Calculated properties

Zr₂InC MAX phase (space group P6₃/mmc); HSE06; theoretical energy gap: 0.00 eV
hexagonal Ge1 Ni3 Te2 (space group P6₃/mmc); PET-OMat-S (machine-learned potential) (remark: doubtful: it includes the strain energy of another functional's geometry); formation energy from the elements: -0.27 eV/atom
orthorhombic Mo6 Nb1 Ta5 (space group Immm), 9 GPa; HSE06; density of electronic states g(E) within roughly 0.4 eV on either side of the Fermi level: 0.589 states/eV per atom
rhombohedral Al1 P1 Se1 Zn1 (space group R3m); HSE06; electron effective mass m*: 0.35 m_0
hexagonal C6 Cr1 V2 (space group P6/mmm), fixed V₂CrB₆ cell; PBEsol; mean nearest-neighbour distance: 1.753 Å; average distance from the C site to its 3 nearest neighbors: 1.695 Å
trigonal Al2 Ga1 O6 Sc1 (space group P3̄m1), +3% strain applied along the [0001] axis; PET-OMat-S (machine-learned potential); atomic volume: 10.4 Å^3/atom
Hf4MnFe3 (space group P4/mmm), at 8 GPa; revTPSS; theoretical energy gap: 0.00 eV
tetragonal Ir1 Nb1 (space group P4/mmm); AM05; R(589 nm): 57.90 %; index of refraction n for 589 nm light: 4.680; extinction coefficient at 589 nm: 3.493; index of refraction n for 193 nm light: 1.249; extinction coefficient at 193 nm: 2.818
hexagonal SrNiO3 (space group P63/mmc), -1.5% uniaxial strain along [1-100]; PET-OMat-S+D3(BJ) (machine-learned potential); atomic volume: 11.8 Å^3/atom
hexagonal Bi1 C2 Ga1 Sc4 (space group P6̄m2), fixed Sc₄GaC₂Sb cell; r²SCAN; density of electronic states g(E) within roughly 0.2 eV on either side of the Fermi level: 0.259 states/eV per atom; Hill-averaged shear modulus G_H: 65.89 GPa; VRH-averaged elastic modulus E: 163.9 GPa; elastic tensor component C11: 210.4 GPa; elastic tensor component C12: 73.09 GPa; elastic tensor component C13: 48.39 GPa
rhombohedral Ag2 Cl6 Zr1 (space group R3̄); r2SCAN+D3(BJ); elastic tensor component C33: 35.10 GPa; elastic tensor component C44: 7.75 GPa; Poisson's ratio (Hill): 0.359; polycrystalline longitudinal sound velocity: 2.893 km s⁻¹; transverse acoustic velocity v_T in polycrystalline form: 1.356 km s⁻¹; Debye temperature Θ_D from the average sound velocity: 157.2 K
tetragonal Rh5 Ti2 Zn1 (space group I4/mmm); PET-OMAD-S (machine-learned potential); formation energy from the elements: -0.66 eV/atom
tetragonal Ga2 In1 Rh8 Ti2 Zn3 (space group I4/mmm); WC; theoretical energy gap: 0.00 eV
hexagonal C2 In1 Sn1 V4 (space group P6̄m2); HSE06; atomic volume: 13.0 Å^3/atom
cubic Mo1 Nb1 Ta1 W1 (space group F4̄3m), +1.5% strain applied along the [001] axis; HSE06; density of electronic states g(E) within roughly 0.2 eV on either side of the Fermi level: 0.589 states/eV per atom; ⟨v_F⟩: 7.869 10⁵ m/s; strain energy: 2.290 meV atom⁻¹; longitudinal stress in uniaxial tension (+) or compression (−): 3.198 GPa
monoclinic Ag1 Ni1 Sn2 (space group P2₁/m), fixed NiCuSn₂ cell; PBEsol; theoretical energy gap: 0.00 eV